First-principles data

SOGGA11 run on ordered PbS0.625Se0.125Te0.25 (P2/m, No. 10) finished: ΔEf = -0.43 eV/atom
PET-OMat-S (machine-learned potential) run on LaYIr2Zn (Pmmn, No. 59) finished: volume per atom = 21.2 Å³/atom
PET-MAD-S 1.6 (machine-learned potential) run on La2AuCu (Pmc21, No. 26) (remark: doubtful: it relaxed to a cell whose proportions differ from the given one's by over 8%) finished: bulk modulus B = 58 GPa
rVV10 run on C20H8N2S4 (P21, No. 4), under an applied pressure of 4.5 GPa finished: lowest zone-center optical phonon frequency (negative if imaginary) = 21.11 cm-1
rev-vdW-DF2 run on Hf2VSe4Te2 (P3m1, No. 156), lattice fixed to that of Mo2VSe4Te2 finished: average DOS within approximately ±0.2 eV of the Fermi level = 0.497 states/eV per atom, spin polarization around the Fermi energy = -3.29 %, highest spin moment of any atom = 0.795 Bohr magnetons
PBEsol run on Au2InSb (P4/mmm, No. 123) finished: average DOS within approximately ±0.2 eV of the Fermi level = 0.381 states/eV per atom, average electron speed at the Fermi level = 10.61 10⁵ m/s
rVV10 run on SbB4N5 (I-4, No. 82) finished: calculated minimum direct energy gap = 0.781 eV
PBEsol run on BaCuBiS3 (P21/m, No. 11), -0.75% axial strain in the [010] direction finished: E_strain = 0.406 meV/atom, tension-positive uniaxial stress = -0.649 GPa
vdW-DF3-opt1 run on Ba3BiO (Pm-3m) finished: average DOS within approximately ±0.2 eV of the Fermi level = 0.524 states/eV per atom
SevenNet-l3i5 (machine-learned potential) run on TaNiGa (F-43m, No. 216) finished: volume per atom = 15.6 Å³/atom
PBE0 run on BaNiS2O8 (R-3, No. 148), lattice fixed to that of BaNiSe2O8 finished: highest spin moment of any atom = 1.796 Bohr magnetons, median of the optical transition energies = 16.28 eV
LDA run on Ca4BiSe2Cl (I4/mmm) finished: calculated energy gap = 1.07 eV
PBEsol run on HgCoS2 (R-3m, No. 166) finished: volume per atom = 17.7 Å³/atom
optB86b-vdW run on Zr2TiS2Se4 (P3m1), +2% biaxial strain in the (0001) plane (remark: doubtful: the gap is so narrow that the bands may be crossed or inverted) finished: calculated energy gap = 0.13 eV
r²SCAN run on LaRu2AsP (I4mm, No. 107) finished: ΔEf = -1.02 eV/atom
LDA run on BeCdHgS3 (P3m1) finished: volume per atom = 20.6 Å³/atom
HSE06 run on ordered KIn0.5Ga0.5Sb (Cm, No. 8) finished: Debye temperature ΘD from the average sound velocity = 160.0 K
PET-OMAD-S (machine-learned potential) run on TaAg3Al2 (P63/mmc, No. 194) (remark: without LO-TO splitting) finished: highest-frequency Γ mode without LO–TO splitting = 313 cm-1
PBEsol run on HfRuNiSi2 (Cccm, No. 66) finished: volume per atom = 14.2 Å³/atom
HSE06 run on RbErS2 (P63/mmc, No. 194), lattice fixed to that of CsErS2 finished: magnetic moment = 0.75 μ_B/atom
r²SCAN run on perovskite potassium zinc fluoride (Pm-3m, No. 221), -1.2% equibiaxial strain in (110) finished: me* = 0.46 m₀
PET-OMat-S (machine-learned potential) run on Nb2GaC MAX phase (P63/mmc), +1.6% uniaxial strain along [11-20] finished: E_strain = 2.470 meV/atom, tension-positive uniaxial stress = 3.336 GPa
PBEsol run on CeBiTe (P4/nmm) finished: ΔEf = -1.02 eV/atom
rVV10 run on C3H5Br5NNb (Pna21, No. 33) finished: volume per atom = 19.1 Å³/atom
optPBE-vdW run on RbBeP (P63/mmc, No. 194) finished: ΔEf = -0.49 eV/atom
vdW-DF-cx run on K2AlH5 (P4/mmm) finished: bulk modulus B = 22 GPa
r²SCAN run on SrAg2Te2 (I4/mmm, No. 139) finished: directional harmonic mean hole mass ⟨1/mh*⟩⁻¹ = 0.446 m₀, GH = 13.64 GPa, E_Hill = 37.21 GPa, total energy with respect to the P-3m1 structure = 66.61 meV/atom, Poisson's ratio νH in the Hill approximation = 0.364
SOGGA11 run on Mo2RuNiSi2 (R3m, No. 160) finished: average DOS within approximately ±0.4 eV of the Fermi level = 0.943 states/eV per atom, highest spin moment of any atom = 0.000 Bohr magnetons
HISS run on BaCaMnO4 (I4mm, No. 107), lattice fixed to that of BaSrMnO4 finished: magnetic moment = 0.00 μ_B/atom
LMBJ run on Ag2CdCl4 (C2/m, No. 12) (remark: doubtful) finished: directional harmonic mean hole mass ⟨1/mh*⟩⁻¹ = 3.402 m₀
PET-MAD-S 1.6 (machine-learned potential) run on Ti3Ta7 (C2/m, No. 12) finished: volume per atom = 17.8 Å³/atom
PBEsol run on calcium orthogermanate (Ca2GeO4) (P21/c, No. 14) (remark: doubtful) finished: directional harmonic mean hole mass ⟨1/mh*⟩⁻¹ = 3.707 m₀